Calculated properties

We ran ωB97X-D3(BJ) on gaseous GaCl2(NiPr2)⁻ (doublet, anion of: dichloro(diisopropylamido)gallium) and found that its energy of zero-point vibrations is 5.366 eV. When an In atom (bonded to 6 O; 3.66 Å from the defect) at interstitial H (charge +1; as a hydroxyl; nearest metals Ga at 2.4 Å, In at 2.6 Å, Ga at 2.7 Å, Ga at 2.7 Å and In at 3.2 Å) in amorphous InGaZnO_x (In/Ga/Zn molar ratio 3/2/1) is calculated with r²SCAN (remark: not checked against measurements; a learned potential made the glass; without the cell's charged background, about 0.2 eV higher per unit of positive charge; with the core hole its sign may differ), the initial-state In 1s core-level binding energy shift relative to the In average in the defect-free film is 0.15 eV and the initial-state indium 1s core-electron binding energy minus that of the same atom without the defect is 0.08 eV. When a surface Si atom (bonded to 3 Si, and to O of the adsorbate; 0.3 Å below the adsorbate-free surface's top heavy atom; one of 2 alike) beside reacted RuO4 (inserted into a surface Si-Si bond) on adsorbate-free Si(100) with buckled Si-Si dimers in a p(2×2) arrangement (coverage 0.85 per nm²) is calculated with r²SCAN ΔSCF on r²SCAN+rVV10 geometries (remark: its lab check passed, but had no case like this; other products may be lower), the Si 2p3/2 binding energy (referenced to the vacuum level of the adsorbate-free surface, calibrated to one measured line) is 104.48 eV, the XPS chemical shift of Si 2p3/2 from the substrate component is 0.23 eV, the initial-state Si 2p3/2 chemical shift referenced to the substrate signal is -0.02 eV and the final-state contribution to the Si 2p3/2 core-level shift relative to the substrate peak is 0.25 eV. We ran r²SCAN on an O atom (bonded to 3 In and 1 Zn; 3.02 Å from the defect) at interstitial H (charge -1; as H on metal; nearest metals Ga at 1.6 Å, In at 2.2 Å, Zn at 2.6 Å, Zn at 2.7 Å and Ga at 3.6 Å) in amorphous InGaZnO_x (In/Ga/Zn molar ratio 1/1/2) (remark: not checked against measurements; a learned potential made the glass; usually not the lowest form at this charge; includes a lasting rearrangement of the glass; without the cell's charged background, about 0.2 eV higher per unit of positive charge; with the core hole its sign may differ) and found that its initial-state O 1s core-level binding energy shift relative to the O average in the defect-free film is -0.18 eV and its initial-state oxygen 1s core-electron binding energy minus that of the same atom without the defect is -0.04 eV. We ran PBEsol on Pca2₁ Hf₀.₅Zr₀.₅O₂ with 12.5% Sc on cation sites, compensated by vacancies on 3.12% of O sites ((001) film at -2% biaxial strain, one quasi-random Hf14Zr14Sc4O62 cell, uniform polarization reversal through the tetragonal structure) (remark: the same calculation in r2SCAN+rVV10 missed its lab check; the polar phase is strongly distorted; real films switch at far lower fields) and found that its forward intrinsic coercive field (maximum-slope estimate from the switching path) is 6.7 MV/cm and its Ec,int from the path's maximum slope, backward direction is 4.9 MV/cm. We ran r²SCAN with a full core hole on an O atom (of a hydroxyl; neighbours In at 2.24 Å (which has 6 O), In at 2.27 Å (6 O), In at 2.33 Å (6 O); H at 1.007 Å; 1.01 Å from the defect) at interstitial H (charge +1; as a hydroxyl; nearest metals Zn at 2.2 Å, In at 2.5 Å, In at 2.5 Å, Zn at 2.7 Å and In at 2.8 Å) in In-Zn-O in the amorphous phase (In:Zn at. ratio 5:1) (remark: such values missed their lab check; a learned potential made the glass) and found that its O K-edge absorption onset shift relative to the same atom without the defect is 1.93 eV and its defect-induced shift of the same atom's O K-edge absorption centroid is 1.42 eV. When an O atom (bonded to 3 In and 1 Zn; 3.05 Å from the defect) at an O vacancy (charge +2; the missing O was bonded to 2 In and 1 Ga; nearest metals Ga at 2.1 Å, In at 2.4 Å, In at 2.4 Å, Zn at 2.9 Å and In at 3.5 Å) in amorphous InGaZnO_x (In/Ga/Zn molar ratio 10/1/1) is calculated with LAK on r²SCAN geometries (remark: such values missed their lab check; a learned potential made the glass), the C_Q (e²qQ/h) of ¹⁷O is 3.70 MHz. When a substitutional Mn impurity at the Ti site in anatase TiO₂ (charge +1, spin 2, about Cs symmetry, nucleus: Mn with 6 O at 1.84 to 1.94 Å, part of the defect and with the most spin) is calculated with DD-PBE0 on HSE06 geometries (remark: transition-metal guests' couplings missed their lab check; a lower, rearranged state exists; a state with opposed spins is lower; the ground state is unsure; the orbital term is left out, and may be large), the isotropic ⁵⁵Mn HFC a_iso is -101 MHz and the ⁵⁵Mn dipolar HFC constant (A∥ − A_iso)/2 is 1.96 MHz. We ran CCSD(T)//ωB97X-D3(BJ) on the gas-phase dissociative electron attachment e⁻ + Te(NHMe)(NEtMe) → Te(NHMe)⁻ + NEtMe (remark: not checked against measurements) and found that its thermochemical onset at 0 K is 0.27 eV. When the TS of the ligand exchange Co(CH₂CHCH₂)(CO)₃(g) + SiCl₄(g) → CoCl(CO)₃(g) + SiCl₃CH₂CHCH₂(g) (singlet path, step 1 of 2) is calculated with ωB97X-D3(BJ), the r(Co–C) of the scissile bond is 2.04 Å, the Co-C Mayer bond order (bond broken by the reaction) is 0.99, the r(Si–Cl) of the scissile bond is 2.15 Å, the Si-Cl Mayer bond order (bond broken by the reaction) is 0.87, the cobalt–chlorine distance for the bond that the reaction forms is 2.28 Å and the MBO(Co–Cl) for the bond formed during the reaction is 0.52. When oxygen vacancies in rutile GeO₂ (charge +2) is calculated with r²SCAN + T-matrix (remark: not checked against measurements; the defect's scattering is probably a little low; a charged defect's resonance can depend on the cell's size; a lower structure may have been missed; this charge state may not be the stable one), the lowest frequency of resonant phonon scattering, identified from phase shifts, sharp or broad is 4.5 THz. We ran RPBE on rescaled r²SCAN geometries on a free-standing 0.78 nm diameter [100] nanowire of TiSi2 (space group Cmcm) (12 atoms per repeat, as Ti4Si8) (remark: not checked against measurements) and found that its excess energy with respect to bulk at 0 K is 0.836 eV per atom and its excess energy per unit nominal surface area at 0 K is 1.81 J m-2.